DFT results

reaction Al(Cp)* → Al* + (Cp)* on Al-terminated Al3Ti(110); harmonic transition-state theory on RPBE//rev-vdW-DF2; log10 of the rate constant of the forward reaction in s⁻¹ at 200 °C: 3.1; log10 of the rate constant of the forward reaction in s⁻¹ at 300 °C: 4.8; log10 of the rate constant of the forward reaction in s⁻¹ at 400 °C: 6.0; log10 of the reverse rate coefficient in s⁻¹ per surface site at 300 °C, for unit coverages of the reacting species: 9.2; reactive sticking coefficient at 300 °C (log10): -0.6
NH2NH* → NHNH* + H* on Ru(10-11); harmonic transition-state theory on optB88-vdW//rev-vdW-DF2 (remark: the same calculation in rev-vdW-DF2 missed its lab check on barriers); log10 of the rate constant of the forward reaction in s⁻¹ at 200 °C: 6.1; log10 of the rate constant of the forward reaction in s⁻¹ at 300 °C: 7.3; log10 of the rate constant of the forward reaction in s⁻¹ at 400 °C: 8.2; log10 of the reverse rate coefficient in s⁻¹ per surface site at 300 °C, for unit coverages of the reacting species: 0.4
the reaction Ti(N(CH3)2)(NH)* → Ti(HN(CH3)2)N* on N/Ti-terminated TiN(100); harmonic transition-state theory on rev-vdW-DF2 (remark: this method missed its lab check on barriers); log10 of the rate constant of the forward reaction in s⁻¹ at 200 °C: -7.6; log10 of the rate constant of the forward reaction in s⁻¹ at 300 °C: -3.9; log10 of the rate constant of the forward reaction in s⁻¹ at 400 °C: -1.3; log10 of the reverse rate coefficient in s⁻¹ at 300 °C: 6.8
reaction Ir(EtCp)(chd)* → Ir(EtCp)* + chd* on Ir(111), chd: 1,3-cyclohexadiene; harmonic transition-state theory on rev-vdW-DF2 (remark: this method missed its lab check on barriers; the path may rise further; only an estimate, as no saddle converged); log10 of the rate constant of the forward reaction in s⁻¹ at 200 °C: 7.0; log10 of the rate constant of the forward reaction in s⁻¹ at 300 °C: 8.1; log10 of the rate constant of the forward reaction in s⁻¹ at 400 °C: 8.9; log10 of the reverse rate coefficient in s⁻¹ per surface site at 300 °C, for unit coverages of the reacting species: -19.1; reactive sticking coefficient at 300 °C (log10): -0.1